First-principles data

LDA gives ordered In0.5Ga0.5P0.5Sb0.5 (P3m1) (+1.2% biaxial strain in the (0001) plane) a lowest optical phonon at the zone centre (negative if imaginary) of 43.63 cm⁻¹.